PBEsol on r2SCAN geometries predicts that Co on Rh's site in RhAl (Pm-3m) (remark: not checked against measurements) has a dissolution energy of Co with elemental bulk Co and Rh as reference states of 1.11 eV.

r2SCAN+rVV10 gives one H2 molecule in amorphous ZnSnO3 (at one cell's lowest site, centred 2.42 Å from the nearest atom of the undisturbed glass, closest contact H to O 2.18 Å) (remark: not checked against measurements; a learned potential made the glass; for the intact gas, which may also react with the glass) a solution energy (relative to the free gas, negative if bound) of 0.10 eV and an E$_{sol}$(with ZPE) − E$_{sol}$(without ZPE) of 0.14 eV.